Formula & Case & Functional & Remark & Result \\
\hline
hydroxylated β-Ga₂O₃(010) (5.8 terminal OH/nm², 5.8 bridging OH/nm²) & C atom (in C4H10Ga; bonded to 2 H, C and Ga; C-C 1.53 Å, C-Ga 1.99 Å) of the adsorbed product of the step O-H* + GaEt3 → O-GaEt2* + C2H6, at a coverage of 0.73/nm² & r2SCAN ΔSCF on r2SCAN+rVV10 geometries & its lab check passed, but had no case like this; the product may have lower forms & core-level C 1s binding energy (from the vacuum level of the adsorbate-free surface, calibrated to one measured line) 289.02 eV \\
OH/H₂O-terminated GaN(0001) (3:1, one ligand on every top Ga) after HCl adsorption at 1.9 nm⁻² & removal of one surface atom as NH3(g), 1.05 nm^2 surface supercell & HSE06//r2SCAN+rVV10 & not checked against measurements; a rebuilt layer, which a real surface needn't reach; an upper bound; the polar slab has an unscreened field; the starting surface has a lower form & removal energy (at the easiest site found, with any ligands taken from the surface) 0.75 eV \\
cassiterite (SnO₂) & gold incorporated on the tin sublattice, charge -1, spin 1, about D2h symmetry, nucleus: Au with 6 O at 2.13 to 2.16 Å, part of the defect and with the most spin & PBEsol on HSE06 geometries & the ground state is unsure & net spin on the atom (in its Voronoi cell) 0.889 electrons \\
initially pristine α-MoO₃(010) with HBr adsorbed at 3.1 nm⁻² & 1.29 nm^2 surface supercell & RPBE//r2SCAN+rVV10 & a rebuilt layer, which a real surface needn't reach; the slab may be too thin & shift of the vacuum level from the unmodified surface (against the potential deep in the slab) -0.36 eV \\